Simulation summary

With DD-PBE0 on HSE06 geometries, we obtain for C on N's site next to Ti on Al's site in wurtzite AlN (P63mc) (charge -1, spin 1/2, about Cs symmetry, nucleus: Al with 4 N at 1.87 to 1.90 Å, 3.03 Å from the atom with the most spin, mean of 2 alike) an aluminum-27 nuclear quadrupole coupling eQV_zz/h of 1.38 MHz and a local spin population from Voronoi analysis of 0.004 electrons.
Calculations on substitutional Ca on the Al site complexed with a missing Al atom in α-Al$_{2}$O$_{3}$ (#167) (charge -3, spin 1/2, about C1 symmetry, nucleus: Al with 6 O at 1.83 to 1.98 Å, 1.83 Å from the atom with the most spin) with r²SCAN on HSE06 geometries yield an aluminum-27 nuclear quadrupole coupling eQV_zz/h of -5.11 MHz and a local spin population from Voronoi analysis of -0.006 electrons.